Compound, Space group, Method, Remark, Highest phonon wavenumber at q = 0 (without LO–TO splitting) [cm-1]
TiWAl2, #47, PBEsol, without LO-TO splitting, 362